[r²SCAN] orthorhombic Hf2VFeAl2 in Cmcm, (110) slab: electron work function = 3.9 eV
[LDA] L12 ScIn3 in Pm-3m: bulk modulus K = 73 GPa